{"formula": "copper iron indium oxide CuFeIn₂O₅", "sg": "#187", "xc": "r2SCAN+U+rVV10", "magnetisation with spins free to turn [T]": 0.00, "net moment per magnetic atom with spins free to turn [μB]": 0.00}
{"formula": "AlGeBi", "sg": "#166", "xc": "r2SCAN+rVV10", "density [g/cm³]": 6.23, "energy above competing phases [meV/atom]": 191, "cohesive energy [eV/atom]": 3.26, "states at Fermi level [per eV per atom]": 0.50}
{"formula": "tetragonal CuCr₂O₄", "sg": "#141", "xc": "r2SCAN+U", "shear modulus [GPa]": 83, "Young's modulus [GPa]": 216}
{"formula": "cesium gold iodide Cs₂AuI", "sg": "#225", "case": "(111) slab", "xc": "r2SCAN", "surface energy [J/m²]": 0.18}
{"formula": "strontium titanium hydride SrTi₂H₆", "sg": "#2", "xc": "r2SCAN", "density [g/cm³]": 3.11, "energy above competing phases [meV/atom]": 161, "cohesive energy [eV/atom]": 3.22, "states at Fermi level [per eV per atom]": 0.15}
{"formula": "GaHfF7", "sg": "P-1", "xc": "r2SCAN+rVV10", "volume [Å³ per atom]": 11.8}
{"formula": "Nb₃SbH", "sg": "#131", "xc": "r2SCAN", "volume [Å³ per atom]": 15.3}
{"formula": "mercury zinc selenide HgZn₄Se₅", "sg": "#4", "xc": "a photovoltaic cell's simulation (drift-diffusion, with HSE06's gap and AMSET on r2SCAN's bands)", "cell efficiency under the lamp [%]": 30.9, "fill factor under the lamp [%]": 78, "short-circuit current per watt under the lamp [mA/W]": 448, "open-circuit voltage under the lamp [V]": 0.88}
{"formula": "intermetallic Mn₂Ir₂Al (110)", "sg": "#139", "xc": "r2SCAN", "work function [eV]": 4.73}
{"formula": "Li₂YSc₆ZrV₂N₁₁", "sg": "#6", "xc": "r2SCAN", "formation energy [eV per atom]": -1.76}
{"formula": "calcium palladium oxide Ca₂Pd₂O₅", "sg": "#14", "xc": "r2SCAN", "volume [Å³ per atom]": 12.5}
{"formula": "manganese technetium oxide MnTcO₃", "sg": "#148", "xc": "r2SCAN+U", "density [g/cm³]": 5.89, "energy above competing phases [meV/atom]": -12}
{"formula": "gallium tin oxide GaSnO₂", "sg": "#33", "xc": "r2SCAN+rVV10", "volume [Å³ per atom]": 15.4}
{"formula": "intermetallic Co₅Ni", "sg": "#189", "xc": "r2SCAN", "formation energy [eV per atom]": 0.01}
{"formula": "Ba2SnGeO6", "sg": "Pnma", "xc": "r2SCAN", "calculated least direct gap [eV]": 3.88}
{"formula": "intermetallic MgMn₂Zn", "sg": "#225", "xc": "r2SCAN", "net magnetic moment [μB per atom]": 0.00}
{"formula": "rhodium vanadium sulfide RhVS₃", "sg": "#33", "xc": "r2SCAN+rVV10", "density [g/cm³]": 5.14, "energy above competing phases [meV/atom]": 69, "cohesive energy [eV/atom]": 4.88}
{"formula": "copper gold chromium oxide CuAuCrO₅", "sg": "#33", "xc": "r2SCAN+U", "formation energy [eV per atom]": -1.04}
{"formula": "intermetallic SrGa₂Sn₃", "sg": "#26", "xc": "r2SCAN", "formation energy [eV per atom]": -0.37}
{"formula": "intermetallic WReCo₂", "sg": "#38", "xc": "r2SCAN", "largest atomic moment [μB]": 1.51, "magnetisation [T]": 0.00, "size of the spin polarisation at Fermi level [%]": 0.00, "lead of parallel spins over the best other order [meV per magnetic atom]": -14}
{"formula": "Ru2SiO7", "sg": "P21", "xc": "r2SCAN+rVV10", "formation energy [eV per atom]": -1.60}
{"formula": "intermetallic Cr₅CoGa₃", "sg": "#107", "xc": "r2SCAN", "volume [Å³ per atom]": 13.2}
{"formula": "Nb2V3Ge", "sg": "R-3m", "case": "(11-23) surface", "xc": "PBEsol", "work function [eV]": 3.99}
{"formula": "strontium manganese oxide SrMn₃O₄", "sg": "#215", "case": "(110) slab", "xc": "r2SCAN", "ionization potential [eV]": 3.26}
{"formula": "hafnium aluminum carbide HfAlC", "sg": "#51", "xc": "r2SCAN", "formation energy [eV per atom]": -0.69}
{"formula": "tin germanide Sn₇Ge₃", "sg": "#1", "xc": "r2SCAN", "density [g/cm³]": 5.57, "energy above competing phases [meV/atom]": 30, "cohesive energy [eV/atom]": 3.42, "states at Fermi level [per eV per atom]": 0.01}
{"formula": "La₃Mn₂PN₄", "sg": "#123", "xc": "r2SCAN", "calculated band gap [eV]": 0.00}
{"formula": "intermetallic MgNi₃Pd₄ (001)", "sg": "#123", "xc": "r2SCAN", "surface energy [J/m²]": 1.57}
{"formula": "AgInO(AsO₄)", "sg": "#2", "xc": "r2SCAN+rVV10", "density [g/cm³]": 6.05, "energy above competing phases [meV/atom]": 53, "cohesive energy [eV/atom]": 4.14}
{"formula": "Sb₂Po", "sg": "#164", "xc": "r2SCAN+rVV10", "formation energy [eV per atom]": -0.02}
{"formula": "intermetallic ZrTi₂Ni", "sg": "#63", "xc": "r2SCAN", "density [g/cm³]": 6.02, "energy above competing phases [meV/atom]": 44, "cohesive energy [eV/atom]": 5.12, "states at Fermi level [per eV per atom]": 1.18}
{"formula": "Sr2Ge2Si", "sg": "Fmmm", "xc": "r2SCAN", "density [g/cm³]": 4.21, "cohesive energy [eV/atom]": 3.74, "states at Fermi level [per eV per atom]": 0.415}